Calculated properties

## Si8CGe7 in C2, +1.5% biaxial strain in the (001) plane
DFT (r2SCAN) results
unit-cell parameter a: 12.20 Å
b-axis length: 5.469 Å
lattice constant c: 10.72 Å
density: 3.875 g/cc
avg. NN distance r_NN: 2.257 Å
distance from silicon to the closest atom in its first coordination shell: 1.981 Å